Computed values

Calculations on an F atom (in C4F4; bonded to C; one of 2 alike) of reacted hexafluorobutadiene (split into C4F4 (on Mo) and 2 × F (on Mo)) on clean Mo(110) (coverage 0.89 per nm²) with RPBE ΔSCF on r²SCAN+rVV10 geometries (remark: its lab check passed, but had no case like this; other products may be lower) yield a core-level F 1s binding energy (from the Fermi level, calibrated to one measured line) of 686.06 eV.
Calculations on an F atom (in F3Si; bonded to Si) of reacted SiF4 (split into F3Si (on W) and F (on W)) on clean W(110) (coverage 0.88 per nm²) with RPBE ΔSCF on r²SCAN+rVV10 geometries (remark: its lab check passed, but had no case like this; other products may be lower) yield a core-level F 1s binding energy (from the Fermi level, calibrated to one measured line) of 685.80 eV.
With PBEsol ΔSCF on HSE06 geometries, we obtain for an added F atom (bonded to 1 Zn at 1.99 Å, 1 Hf at 2.17 Å and 1 Ga at 2.17 Å; 0.6 Å into the amorphous In3GaZn2O8 from the interface) at an O vacancy with added F (charge +1; 0.6 Å into the amorphous In3GaZn2O8 from the interface) in a stack of amorphous HfO2 on an amorphous In3GaZn2O8 substrate (remark: atoms' shifts narrowly missed their lab check; one small model of the interface; includes a wider rearrangement of the stack) a core-level F 1s binding energy (from the valence band maximum of amorphous In3GaZn2O8, calibrated to one measured line) of 684.27 eV.
Calculations on an F atom (bonded to Si of the surface; one of 2 alike) of reacted MoF6 (split into F4Mo (on Co and Si) and 2 × F (on Si)) on bare CoSi2(111) slab whose topmost trilayer is Si–Co–Si (coverage 0.91 per nm²) with RPBE ΔSCF on r²SCAN+rVV10 geometries (remark: its lab check passed, but had no case like this; other products may be lower) yield a core-level F 1s binding energy (from the Fermi level, calibrated to one measured line) of 684.67 eV.
Calculations on an F atom (bonded to Hf of the surface) of reacted F2 (split into 2 × F (on Hf)) on fluorinated monoclinic HfO2(-111), with 18.3 F per nm² (coverage 0.76 per nm²) with PBEsol ΔSCF on r²SCAN+rVV10 geometries (remark: its lab check passed, but had no case like this; the surface is metastable, as it has a lower form; other products may be lower) yield a core-level F 1s binding energy (from the vacuum level of the adsorbate-free surface, calibrated to one measured line) of 692.28 eV.
Calculations on an F atom (bonded to Si of the surface; 2.0 Å below the adsorbate-free surface's top heavy atom) of reacted XeF2 (split into Xe (with no bond to the surface) and 2 × F (on Si)) on Si(100)-(2×1):Cl with Cl–Si–Si–Cl dimers (coverage 0.85 per nm²) with r²SCAN ΔSCF on r²SCAN+rVV10 geometries (remark: its lab check passed, but had no case like this; other products may be lower) yield a core-level F 1s binding energy (from the vacuum level of the adsorbate-free surface, calibrated to one measured line) of 691.08 eV.
Calculations on an F atom (bonded to C; one of 3 alike) of intact adsorbed CF3COOH on bare RuAl(110) (coverage 1.00 per nm²) with RPBE ΔSCF on r²SCAN+rVV10 geometries (remark: its lab check passed, but had no case like this) yield a core-level F 1s binding energy (from the Fermi level, calibrated to one measured line) of 687.71 eV.
With r²SCAN ΔSCF on r²SCAN+rVV10 geometries, we obtain for an F atom (bonded to Ta of the surface; F-surface Ta 1.88 Å) of reacted NF3 (split into N (on Ta) and 3 × F (on Ta)) on TaN(100) (cubic, clean, distorted) (coverage 0.65 per nm²) (remark: its lab check passed, but had no case like this; the thin slab distorts; the surface is metastable, as it has a lower form; the slab is probably too thin, so it may be 0.4 eV off; other products may be lower) a core-level F 1s binding energy (from the Fermi level, calibrated to one measured line) of 685.36 eV.
Calculations on an F atom (bonded to 3 Ru of the surface; one of 3 alike) of the adsorbed product of the step WF4* → WF3* + F* (earlier: WF6 dissociates at its bond to F, then the fragment gives F to the face) on clean Ru(0001) (coverage 0.99 per nm²) with PBEsol ΔSCF on r²SCAN+rVV10 geometries (remark: its lab check passed, but had no case like this; the product may have lower forms) yield a core-level F 1s binding energy (from the Fermi level, calibrated to one measured line) of 683.31 eV.
Calculations on an F atom (bonded to B; F-B 1.34 Å) of intact adsorbed BF3 on α-cristobalite SiO2(101) surface with 4.9 single silanol groups per nm² (coverage 0.61 per nm²) with PBEsol ΔSCF on r²SCAN+rVV10 geometries (remark: its lab check passed, but had no case like this) yield a core-level F 1s binding energy (from the vacuum level of the adsorbate-free surface, calibrated to one measured line) of 692.16 eV.
Calculations on an F atom (bonded to C, and to Ti of the surface; F-C 1.33 Å, F-surface Ti 2.41 Å) of intact adsorbed hexafluorobutadiene on bare, unpassivated (001) surface of the C54 polymorph of TiSi2 (coverage 0.64 per nm²) with PBEsol ΔSCF on r²SCAN+rVV10 geometries (remark: its lab check passed, but had no case like this; the thin slab distorts; the surface is metastable, as it has a lower form; at best metastable, as a reacted form is lower) yield a core-level F 1s binding energy (from the Fermi level, calibrated to one measured line) of 689.01 eV.
Calculations on an F atom (bonded to W; accepting an H bond from O; one of 5 alike) of intact adsorbed WF6 on hydroxylated α-Al2O3(0001) surface with 15.3 bridging OH groups per nm² (coverage 0.73 per nm²) with PBEsol ΔSCF on r²SCAN+rVV10 geometries (remark: its lab check passed, but had no case like this; a bond of the surface opens; less sure, as electrons probably drifted into a level that the hole pulls down) yield a core-level F 1s binding energy (from the vacuum level of the adsorbate-free surface, calibrated to one measured line) of 689.31 eV.